First-principles data

## HgBe3O4 in Pmn21
r2SCAN+rVV10 results
net moment: 0.00 μB per atom

## Sn8Mn16Nb7Ta in F-43m
DFT (r2SCAN) results
net moment: 1.38 μB per atom

## Al5Ga3Fe2 in Fmm2
DFT (r2SCAN) results
net moment: 0.00 μB per atom

## SnZrGe in Cmcm
DFT (r2SCAN) results
net moment: 0.00 μB per atom

## Ti3Ba2Sb4 in Ibam
DFT (r2SCAN) results
net moment: 0.44 μB per atom

## Ti2Hf5B2 in P2_1
DFT (r2SCAN) results
net moment: 0.00 μB per atom

## InAlO3 in R3c
r2SCAN+rVV10 results
net moment: 0.00 μB per atom

## PtZnO2 in P4_12_12
DFT (r2SCAN) results
net moment: 0.00 μB per atom

## Co3PdSb4 in P63/mmc
DFT (r2SCAN) results
net moment: 0.00 μB per atom

## TaHfCuTe5 in Cmc2_1
r2SCAN+rVV10 results
net moment: 0.00 μB per atom

## NbAg2O3 in C2/m
DFT (r2SCAN) results
net moment: 0.00 μB per atom

## IrHfAg2O5 in Pmn2_1
DFT (r2SCAN) results
net moment: 0.00 μB per atom

## Mn4GeSe2 in P-3m1
DFT (r2SCAN) results
net moment: 0.00 μB per atom

## Mn6VNb in Pm
DFT (r2SCAN) results
remark: the magnetic order is undecided
net moment: 0.37 μB per atom

## AlCu5La12Si3Te3S25 in P1
rev-vdW-DF2 results
net moment: 0.00 μB per atom

## zinc metasilicate in P2_12_12_1
DFT (r2SCAN) results
net moment: 0.00 μB per atom

## TiFeBe4 in P63mc
DFT (r2SCAN) results
net moment: 0.00 μB per atom

## ZrHf2FeN5 in Cm
DFT (r2SCAN) results
net moment: 0.01 μB per atom

## MoWO4 in Cmmm
r2SCAN+U results
net moment: 0.67 μB per atom

## TiGa5O4 in C2/m
DFT (r2SCAN) results
net moment: 0.00 μB per atom

## CaNi3Se4 in Pmma
DFT (r2SCAN) results
net moment: 0.00 μB per atom

## SnCrF7 in Cmme
r2SCAN+U+rVV10 results
net moment: 0.00 μB per atom

## IrNiO4 in Cmmm
DFT (r2SCAN) results
net moment: 0.00 μB per atom

## Si8C7ONH in R3m
DFT (r2SCAN) results
net moment: 0.00 μB per atom